DFT results

Compound, Case, Theory, Remark, Reaction energy for the conversion step [eV]
clean Cu₂O(111) slab, "reaction Cu* + Ga(CH3)3(g) → [1 Ga in Cu's place, with 2 CH3 adsorbed]* + Cu(CH3)(g) at a top Cu atom (originally bonded to 1 O), 1.24 nm^2 surface supercell", HSE06-D3(BJ)//r2SCAN+rVV10, not checked against measurements, -0.21
clean Cr₂O₃(011̄2) slab, "reaction Cr* + TiF4(g) → [1 Ti in Cr's place, with 1 F adsorbed]* + CrF3(g) at a top Cr atom (originally bonded to 5 O), 1.32 nm^2 surface supercell", r2SCAN+rVV10, not checked against measurements, 1.05
bare rutile SnO2(110), "reaction Sn* + 2 GaCl3(g) → [2 Ga in Sn's place, with 2 Cl adsorbed]* + SnCl4(g) at a top Sn atom (originally bonded to 5 O), 1.29 nm² cell", ωB97M-V//r2SCAN+rVV10, not checked against measurements; sensitive to the slab's thickness; the new atom lies far from the old one's site, -2.76